First-principles data

Crystal	Space group	Case	Functional	Remark	Result
2H-MoS2 (P63/mmc) with O on 1% of the S sites (3.7×10²⁰ cm⁻³)	-	bulk layered crystal, periodic array of neutral dopants, at the undoped r2SCAN+rVV10 lattice	r2SCAN+rVV10	not checked against measurements	mean stress-free linear lattice strain -0.077 %; relative change in lattice parameter c on relaxing the cell 0.043 %; strain normal to the c axis if the cell were allowed to relax -0.137 %; linear lattice strain per unit dopant concentration -2.09 Å^3; theoretical bandgap variation arising from impurity-induced lattice strain alone 0.005 eV
gas-phase abstraction Sc(Me-amd)Cp2 + CH3 → Sc(CH3NC(CH3)NCH2)Cp2 + CH4	-	Me-amd: N,N'-dimethylacetamidinate	PW6B95-D3(BJ)//ωB97X-D3(BJ)	the same calculation in ωB97M-V missed its lab check on transition metals' reaction enthalpies	Δ_rH(298 K) -92.5 kJ/mol
a-HfO2/a-InGaZn4O7 stack	-	O atom (bonded to 1 Ga at 1.95 Å, 1 Zn at 2.09 Å and 2 Hf at 2.24 to 2.27 Å; 2.8 Å from the defect's centre; 0.3 Å into the amorphous HfO2 from the interface) at a Zn vacancy with added H (charge +2; spin moment 1 μB; 2.5 Å into the amorphous InGaZn4O7 from the interface) in a stack	r2SCAN ΔSCF on HSE06 geometries	atoms' shifts narrowly missed their lab check; one small model of the interface; the mean of any spin-split line; includes a wider rearrangement of the stack; atoms move off their sites; the passivant doesn't stay bonded at the defect	O 1s binding energy shift with respect to the same atom without the defect 0.67 eV
α-GaN	-	N-site P neighboring Ga-site Mn, charge +1, spin 3/2, about Cs symmetry, nucleus: Ga with 4 N at 1.92 to 1.99 Å, 2.92 Å from the atom with the most spin	HSE	the isotropic part lacks core polarization	principal value of A(⁶⁹Ga) closest to zero 17.9 MHz; intermediate-magnitude principal value of the ⁶⁹Ga hyperfine tensor 18.0 MHz; principal value of A(⁶⁹Ga) with the greatest magnitude 21.2 MHz
amorphous Ga-Zn oxide (Ga:Zn = 1:2)	-	O atom (bonded to 2 Ga and 1 Zn; to 2 Ga and 2 Zn without the defect; 3.25 Å from the defect) at an O vacancy (charge +2; the missing O was bonded to 1 Ga and 2 Zn; nearest metals Zn at 1.9 Å, Ga at 2.2 Å, Zn at 2.6 Å, Ga at 3.2 Å and Ga at 3.9 Å)	HSE06 on r2SCAN geometries	such values missed their lab check; a learned potential made the glass; includes a lasting rearrangement of the glass	NQCC C_Q for ¹⁷O 5.79 MHz
rearranged, fluorinated (10-10) surface of wurtzite ZnO with fluorine on it, after exchange of 2.2 oxygen atoms per square nanometer for 2 F each	-	reaction O(surface) + 2 HF(g) → 2 F(surface) + H2O(g), 1.34 nm^2 surface supercell	HSE06//r2SCAN+rVV10	not checked against measurements; a rebuilt layer, which a real surface needn't reach	mean reaction energy between zero coverage and this coverage -0.53 eV
reaction AlH(N(CH3)2)* → AlH* + N(CH3)2* on Al/Cu-terminated θ-CuAl2(101)	-	-	harmonic transition-state theory on optB88-vdW//rev-vdW-DF2	the same calculation in rev-vdW-DF2 missed its lab check on barriers	log10(k_f/s⁻¹) at 200 °C 3.1; log10(k_f/s⁻¹) at 300 °C 4.9; log10(k_f/s⁻¹) at 400 °C 6.1; base-10 logarithm of the per-site reverse rate constant in s⁻¹ at 300 °C and unit coverages 6.7
gas-phase dissociative electron attachment e⁻ + ZrF4(NCMe) → ZrF3(NCMe) + F⁻	-	NCMe: acetonitrile	CCSD(T)//ωB97X-D3(BJ)	not checked against measurements	0 K thermochemical threshold energy 3.12 eV
adsorbate-free Mo(110)	-	C atom (bonded to O and Cr, and to 3 Mo of the surface; one of 3 alike) of intact adsorbed Cr(CO)6, adsorbate coverage of 0.89 per nm²	PBEsol ΔSCF on r2SCAN+rVV10 geometries	not checked against measurements	C 1s CLS with the bare substrate's work function added, vs. gaseous Cr(CO)6 (C site bonded to O and Cr) -3.96 eV
monoclinic HfO2	P21/c	interstitial H atom neighboring O-site S, charge 0, spin 1/2, on the O site with 3 Hf at a mean 2.08 Å, about C1 symmetry, nucleus: Hf with 6 O at 2.05 to 2.26 Å, 1 H at 2.36 Å and 1 S at 2.57 Å, 2.36 Å from the atom with the most spin	PBEsol on HSE06 geometries	this charge is never the stable one; the isotropic part lacks core polarization	isotropic hyperfine coupling constant of ¹⁷⁷Hf -6.79 MHz; ¹⁷⁷Hf anisotropic hyperfine parameter b (A∥ = a + 2b) -0.49 MHz
NiAl	Pm-3m	Y migration by the vacancy mechanism, starting from Y on Ni's site and a vacancy of Ni, whose lowest pair has Y moved to Al's site	RPBE on r2SCAN geometries	not checked against measurements; may not be converged with the cell's size; the host rearranges differently round the pair and the lone vacancy	E_b(solute–vacancy), with E_b > 0 for attraction 0.48 eV
ZnO (P63mc) with Mo on 6.25% of the Zn sites (2.6×10²¹ cm⁻³)	-	periodic array of neutral dopants, at the undoped r2SCAN lattice, site symmetry m, no spin-orbit coupling	r²SCAN	not checked against measurements; another form is close in energy, and other methods may prefer it	mean energy of the lowest Mo d resonance in the majority spin channel of the conduction band relative to the VBM 1.19 eV; lowest majority-spin conduction-band Mo d level, bottom relative to E_VBM 1.05 eV; upper edge of the lowest majority-spin Mo d band in the conduction band, above the VBM 1.38 eV; occupancy of the lowest majority-spin Mo d level in the conduction band 100 %; fraction on Mo of the lowest Mo d level in the majority-spin conduction band 74 %
gas-phase protolysis Co(EtCp)2 + HI → Co(EtCp)I + EtCpH	-	EtCpH: 1-ethylcyclopentadiene	ωB97X-D3(BJ)	-	reaction entropy ΔS_r (298 K, 1 bar) 79.6 J/(mol K); vibrational zero-point term in Δ_rH 10.3 kJ/mol
adsorbate-free Rh(111)	-	band of the antisymmetric deformation of CH3 bonded to two Rh (the lower in wavenumber of 2 such; one mode per cell) at the reacting site after the step AlMe3 → AlMe2* + Me*, supercell cross-section 1.0 nm²	GGA-PBEsol	such values missed their lab check in r2SCAN+rVV10; the product may have lower forms	harmonic vibrational wavenumber ν̃ 1160 1/cm
reaction CpNi(NO)(g) + HCOOH(g) → Ni(HCOO)(NO)(g) + C5H6(g)	-	-	transition-state theory with Eckart tunneling on PBE0-D3(BJ)//ωB97X-D3(BJ)	the same calculation in ωB97M-V missed its lab check on rates; spin-contaminated; part of the path wasn't followed, so the barrier may be higher	log₁₀ of the second-order rate constant (cm³ molecule⁻¹ s⁻¹) in the infinite-pressure limit at 100 °C -23.4; log₁₀ of the second-order rate constant (cm³ molecule⁻¹ s⁻¹) in the infinite-pressure limit at 200 °C -21.2; log₁₀ of the second-order rate constant (cm³ molecule⁻¹ s⁻¹) in the infinite-pressure limit at 300 °C -19.8; log₁₀ of the second-order rate constant (cm³ molecule⁻¹ s⁻¹) in the infinite-pressure limit at 400 °C -18.7
AlN	F-43m	[100] tensile deformation with full transverse and shear relaxation	RPBE	past the first instability in r2SCAN	true stress at 37.5% elongation 80.4 GPa; true stress at 40% elongation 81.9 GPa; true stress at 42.5% elongation 82.8 GPa; true stress at 45% elongation 83.0 GPa; true stress at 47.5% elongation 82.4 GPa; true stress at 50% elongation 80.8 GPa